At the r2SCAN level, orthorhombic Co2Ni6Si2V in Immm shows a net moment of 0.00 μB per atom.
At the r2SCAN+U level, Sr3MnSbF5 in P63mc shows a net moment of 0.00 μB per atom.
According to r2SCAN, hexagonal CoMoPt2 in P63/mmc has a net moment of 0.00 μB per atom.
At the r2SCAN+rVV10 level, monoclinic NbS4W in Pm shows a net moment of 0.00 μB per atom.
At the r2SCAN level, orthorhombic Ga2InLaO6 in Pbca shows a net moment of 0.00 μB per atom.
According to r2SCAN+rVV10, monoclinic AlPSc in P21/c has a net moment of 0.00 μB per atom.
At the r2SCAN level, AgHf2BO6 in P21/c shows a net moment of 0.00 μB per atom.
At the r2SCAN+U level, hexagonal CaFeO4Ru in P63mc (remark: the magnetic order is undecided) shows a net moment of 0.00 μB per atom.